Simulation summary

- Pt4GeSi3 (Pm), +0.5% biaxial strain in the (001) plane: GGA-PBE density of states within about 0.2 eV of the Fermi level 0.248 states/eV per atom, energy relative to the unstrained cell 0.566 meV/atom, mean in-plane stress, positive in tension 1.180 GPa
- chromium(III) nitride (I4/mmm), +1% (001) biaxial strain: SCAN magnetic moment 0.00 μB per atom
- ordered Ge0.2Si0.8 (Imma): GGA-PBE volume 21.0 Å³ per atom
- omega-phase zirconium: GGA-PBEsol lowest optical phonon at the zone centre (negative if imaginary) 67.38 cm⁻¹